Formula; Case; Theory; Remark; +1/0 transition energy above the valence-band top of single-layer MoS₂ [eV]
O vacancy near the interface of an amorphous SiO₂ layer on a MoS₂ monolayer; a-SiO₂ side, 5.5 Å from interface 2, site with 2 Si nearest neighbors; r2SCAN+rVV10; "one site in one model; one charge is only metastable; the same calculation in HSE06 missed its lab check"; -1.88